Simulation summary

ωB97X-D3(BJ) run on intermediate complex on the reactant side of the transition state for the gas-phase insertion NbI₅ + SiF₂ → Nb(SiF₂I)I₄, singlet finished: entropy with respect to the infinitely separated reactants (298 K, 1 bar) = -161.7 J/(mol K), r_Nb–F (extra reactant–reactant bond) = 2.31 angstrom, Nb-F MBO (additional reactant–reactant bond) = 0.23, Hirshfeld charge of the first reactant fragment = 0.13 e
ωB97X-D3(BJ) run on reactant complex of the gas-phase oxidative addition Ir(acac)(CO) + CH3OH → IrH(CH3O)(acac)(CO), singlet; acac: acetylacetonate finished: entropy with respect to the infinitely separated reactants (298 K, 1 bar) = -165.5 J/(mol K), Hirshfeld charge of the first reactant fragment = -0.24 e
ωB97X-D3(BJ) run on the reactant complex of the gas-phase oxidative addition RhCl(PF3) + HI → RhHClI(PF3), triplet finished: entropy with respect to the infinitely separated reactants (298 K, 1 bar) = -121.1 J/(mol K), Hirshfeld charge of the first reactant fragment = -0.19 e, α minus β electron population on the first reactant's atoms = 1.88
ωB97X-D3(BJ) run on intermediate of the gas-phase silylation RuCp2 + SiH4 → Ru(SiH3)Cp + CpH, singlet, whose only reacting bonds are the old Ru-C and the new Ru-Si finished: entropy with respect to the infinitely separated reactants (298 K, 1 bar) = -118.8 J/(mol K), r_Ru–H (extra reactant–reactant bond) = 1.58 angstrom, Ru-H MBO (additional reactant–reactant bond) = 0.74, Hirshfeld charge of the first reactant fragment = 0.22 e